DFT results

Formula & Space group & System & Method & Remark & Result \\
\hline
hexagonal Ce$_{2}$Ni$_{12}$P$_{7}$ & No. 174 & - & r2SCAN meta-GGA & the magnetic order is undecided & net magnetic moment 0.07 μB per atom \\
monoclinic VMo$_{7}$Br$_{16}$Cl$_{8}$ & No. 8 & - & r²SCAN+U+rVV10 & - & volume 28.4 Å³ per atom \\
tetragonal CuHg$_{2}$GaTe$_{4}$ & No. 121 & - & r²SCAN+rVV10 & - & formation energy -0.23 eV per atom \\
Tb2Zr2O7 & Fd-3m & - & HSE06 hybrid DFT & 4f levels left out & calculated band gap 4.53 eV \\
RuSb & Pnma & (101) surface & GGA-PBEsol & - & work function 4.68 eV \\
orthorhombic Ho$_{2}$Co$_{2}$Ga & No. 71 & - & r2SCAN meta-GGA & 4f moments left out & largest atomic moment 1.46 μB; magnetisation 0.30 T; size of the spin polarisation at Fermi level 8 %; lead of parallel spins over the best other order 12 meV per magnetic atom \\
Au1 Mn7 N2 & P4/mmm, #123 & - & r2SCAN meta-GGA & - & formation energy -0.41 eV per atom \\
cubic BiCu$_{7}$O$_{12}$ & No. 204 & - & r2SCAN meta-GGA & - & density 7.30 g/cm³; energy above competing phases 29 meV/atom; cohesive energy 3.87 eV/atom \\
orthorhombic Li$_{2}$CuCoO$_{4}$ & No. 74 & - & r2SCAN meta-GGA & - & calculated band gap 0.65 eV \\
orthorhombic Ca$_{3}$Mn$_{2}$O$_{7}$ & No. 36 & - & r2SCAN meta-GGA & - & share of the equilibrium shape on its main form of face 39 %; mean surface energy of the equilibrium shape 1.161 J/m² \\
tetragonal NaMg$_{4}$P$_{3}$ & No. 123 & - & HSE06 hybrid DFT & - & calculated least direct gap 1.80 eV \\
MgS & F-43m & - & a fit to the RPA's screening (on r²SCAN's bands) & - & inverse range of the screening 1.19 Å⁻¹ \\